DFT results

When cubic intermetallic CoNiAl [F-43m] is calculated with PBEsol, the crystallographic density D_x is 6.018 g cm⁻³, the nearest-neighbor distance averaged over all atoms is 2.349 angstrom, the lattice constant a is 5.424 angstrom and the avg. NN distance at the Ni site (8 neighbors) is 2.349 angstrom.
When cubic SiSb [Fm-3m] is calculated with PBEsol, the crystallographic density D_x is 5.696 g cm⁻³, the nearest-neighbor distance averaged over all atoms is 2.795 angstrom, the lattice constant a is 5.591 angstrom and the shortest distance between silicon and a neighbouring atom is 2.795 angstrom.